DFT-r2SCAN run on trigonal SnCdS2 (P-3m1) finished: formation energy = -0.51 eV per atom